formula, space group, functional, remark, result
Ti6NiCu, I4/mmm, r2SCAN, -, average QTAIM atomic volume of Ti 14.6 Å^3; average QTAIM atomic volume of Ni 18.2 Å^3; average QTAIM atomic volume of Cu 17.4 Å^3
ScPt2Al2, "P2_1/m, no. 11", r2SCAN, -, average interband ε₂ between 800 and 2500 nm 27
K5Tl3O, "Cmcm, no. 63", r2SCAN, -, energy separation between the two highest valence bands 0.00 eV
TiGeSe4, "Cmc2_1, no. 36", r2SCAN+rVV10, -, average Bader charge of Ti 1.62 e; average Bader charge of Ge 0.62 e; average Bader charge of Se -0.56 e
KNa2MnBr6, "P1, no. 1", r2SCAN+U+rVV10, -, mean atomic volume 30.0 Å^3/atom
Sr4AgIn12, "Im-3m, no. 229", r2SCAN, -, imaginary part of the interband dielectric function at 0.5 eV 126; imaginary part of the interband dielectric function at 0.75 eV 99; imaginary part of the interband dielectric function at 1 eV 50; imaginary part of the interband dielectric function at 1.25 eV 40; imaginary part of the interband dielectric function at 1.5 eV 29; imaginary part of the interband dielectric function at 2 eV 15
Y4Ni2SnGe4, C2/m, r2SCAN, -, unscreened intraband plasma energy 2.34 eV; smallest principal Drude plasma energy ħω_p 1.99 eV; ħω of the lowest plasmon 15.27 eV; solar absorptivity of the opaque material 47 %; luminous transmittance T_lum for a 10 nm thin film 25 %; width of the hyperbolic region 0.00 eV
Mg2Pd4Cu3, "C2/m, no. 12", r2SCAN, -, electric field gradient (EFG) Vzz at magnesium nuclei 0.50 ×10²¹ V/m²; asymmetry parameter of the electric field gradient at Mg 0.50; magnitude of the Mg quadrupole coupling constant 2.39 MHz; maximum magnesium nuclear quadrupole resonance (NQR) frequency 0.686 MHz
LiCo2TeO6, P1, r2SCAN+U, -, calculated band-gap energy 0.98 eV
HfTaMn, "I4mm, no. 107", r2SCAN, -, imaginary part of the interband dielectric function at 3 eV 25; imaginary part of the interband dielectric function at 5 eV 10
LaNiZn, "C2/m, no. 12", r2SCAN, -, electric field gradient (EFG) Vzz at lanthanum nuclei -5.37 ×10²¹ V/m²; asymmetry parameter of the electric field gradient at La 0.19; magnitude of the La quadrupole coupling constant 26.7 MHz; maximum lanthanum nuclear quadrupole resonance (NQR) frequency 5.71 MHz; electric field gradient (EFG) Vzz at nickel nuclei 9.15 ×10²¹ V/m²; asymmetry parameter of the electric field gradient at Ni 0.35
CsGdMgTe3, Cmcm, r2SCAN+rVV10, -, magnitude of the Gd quadrupole coupling constant 191 MHz; maximum gadolinium nuclear quadrupole resonance (NQR) frequency 96.0 MHz; electric field gradient (EFG) Vzz at magnesium nuclei -0.91 ×10²¹ V/m²; asymmetry parameter of the electric field gradient at Mg 0.10; magnitude of the Mg quadrupole coupling constant 4.37 MHz; maximum magnesium nuclear quadrupole resonance (NQR) frequency 1.31 MHz
Ca2Mg2PuN4, "C2/m, no. 12", r2SCAN shifted to the HSE06 gap, -, zero-frequency electronic refractive index 2.56; electronic contribution to the dielectric constant 6.53; RI at 589 nm 2.77; long-wavelength birefringence 0.404; Δn at 589 nm 0.533; optical absorption edge at 1 μm⁻¹ (direct transitions only) 1.63 eV
CaPt6Ga4, "P-6m2, no. 187", r2SCAN, "metallic, and in good metals electrons carry most of the heat", ratio of bulk modulus to shear modulus 3.31; longitudinal speed of sound 4.18 km/s; shear wave velocity 1.94 km/s; average speed of sound 2.19 km/s; Debye temperature TD 256 K; κ_min 0.69 W/(m·K)
K3Na2InO4, "P2_1/c, no. 14", r2SCAN, -, shear modulus G 19.7 GPa; tensile modulus 51.5 GPa; negative ratio of transverse to axial strain 0.31; mass density 3.22 g/cm^3; bulk modulus (K) 44.4 GPa; elastic anisotropy index Aᵁ 0.43
Rb7O2Br3, "I4/mmm, no. 139", r2SCAN+rVV10, -, average Bader charge of Rb 0.80 e; average Bader charge of O -1.51 e; average Bader charge of Br -0.85 e